Computed values

Crystal & Space group & System & Functional & Remark & Result \\
\hline
rhombohedral LiNbO$_3$ & R3c & LiNbO3-type structure, in tension along [2-1-10], other stresses relaxed & r2SCAN meta-GGA & - & [01$\bar{1}$0] lateral strain at a longitudinal tensile strain of 8.7% -1.0 %; [01$\bar{1}$0] lateral strain at a longitudinal tensile strain of 10% -1.1 %; [01$\bar{1}$0] lateral strain at a longitudinal tensile strain of 12.5% -1.1 % \\
the gas-phase reaction Al(CH3)2Br → Al(CH3)Br + CH3 & - & - & a collision-limit estimate on PBE0-D3(BJ) with Lindemann falloff & not checked against measurements & log10 of an upper bound on the rate constant in s⁻¹ at 300 °C, in 100 Pa of N$_2$ -12.2 \\
gas-phase reaction Ta(NtBu)(OtBu)3 → Ta(NtBu)(OH)(OtBu)2 + Me2C=CH2 & - & - & r2SCAN-D4//PBE0-D3(BJ) & not checked against measurements & one-step enthalpy of the transition state relative to the reactants at 298 K 213.3 kJ mol⁻¹ \\
reaction Ru(chd)* + O* → Ru* + cyclo[CH(O)CH2CH2CHCHCH]* on Ru(10-15) & - & chd: 1,3-cyclohexadiene & optB88-vdW//rev-vdW-DF2 & the same calculation in rev-vdW-DF2 missed its lab check; the barrier may be too low, as DFT didn't follow the whole path; the barrier may be far too high, as the path may not begin at the reactant's lowest pose; only an estimate, as no saddle converged & ΔE‡ from the separately adsorbed reactants 1.66 eV \\
Cu (fcc) sigma-9 (221)[1$\bar{1}$0] symmetric tilt boundary containing Te & - & one solute atom per 0.77 nm² & r2SCAN meta-GGA & not checked against measurements & solute segregation energy at the fracture surface, lowest-energy site of both surfaces, relative to a substitutional site in bulk Cu (negative means attraction to the surface) -3.22 eV \\
monoclinic ScAl$_7$N$_8$ & Cm & Cr$_{\mathrm{i}}$, an ordered alloy & r2SCAN with HSE06 band edges & a lower state may be missing & lowest stable charge state -1 e \\
hydrogenated amorphous silicon nitride (a-SiN:H, 20 at.% H, Si$_{44}$N$_{62}$H$_{26}$ supercell) & - & one CH4 molecule, at one cell's bottleneck, in a ring of 6 Si and 6 N atoms, centred 1.58 Å from the nearest atom of the undisturbed glass, closest contact H to H 1.75 Å & r2SCAN on r2SCAN+rVV10 geometries & not checked against measurements; the glass is a bond-switching model & energy barrier for permeation from the gas phase to the highest saddle point on the most favourable path through the glass 4.63 eV; migration barrier from the lowest-energy site to the highest saddle point on the most favorable path through the glass 3.82 eV \\
bare amorphous HfO2 & - & ligand transfer O* + COCl2 → O-COCl* + Cl*, which hands Cl to a top Hf atom (originally bonded to 5 O), 1.19 nm² cell & transition-state theory on HSE06-D3(BJ)//r2SCAN+rVV10 & not checked against measurements; one patch of a glass that a learned potential made & common logarithm of the elementary-step rate constant in s⁻¹ at 150 °C, referenced to the adsorbed state 7.3; common logarithm of the elementary-step rate constant in s⁻¹ at 250 °C, referenced to the adsorbed state 8.3; common logarithm of the elementary-step rate constant in s⁻¹ at 350 °C, referenced to the adsorbed state 9.0 \\
one Pd adatom on unsupported graphene with a tri-vacancy & - & where it lands, in a periodic sheet of 69 atoms & r2SCAN+rVV10 & - & work function of the face carrying the atom 4.52 eV \\
gaseous MoFCl5 & - & name: pentachlorofluoromolybdenum & B2GP-PLYP-D3(BJ)//ωB97X-D3(BJ) & not checked against measurements & ionization energy (adiabatic) 10.12 eV; electron affinity at the fixed neutral geometry 4.21 eV; EA (adiabatic) 4.49 eV; vertical detachment energy of the anion 4.50 eV \\
reaction of SiHCl3 with (CH3)2NNH2 to form SiHCl2NHN(CH3)2 and HCl in the gas phase & - & - & ωB97X-D3(BJ) & - & reacting Si-Cl bond length in reactant 1 2.03 Å; Si–Cl Mayer bond order in the first reactant (reacting bond) 1.22; Hirshfeld charge of Si in the first reactant 0.35 e; second reactant's reacting H–N bond length 1.01 Å; Mayer bond index for the H-N bond that reacts in the second reactant 0.99 \\
initially bare bixbyite In2O3(111), after replacing 6.8 O per nm² by 2 Cl each & - & 1.78 nm² cell & r2SCAN+rVV10 & a rebuilt layer, which a real surface needn't reach & pre-modification mean Bader charge of surface In that becomes bonded to 3 added Cl 1.92 e; mean net atomic charge (Bader) after modification, surface In with 3 added Cl neighbors 1.86 e; mean In–O back-bond length before modification, for back bonds that stay intact, surface In bonded to 3 of the added Cl 2.219 Å; average backbond length to O after the modification for surface In bound to 3 of the added Cl (intact backbonds only) 2.150 Å \\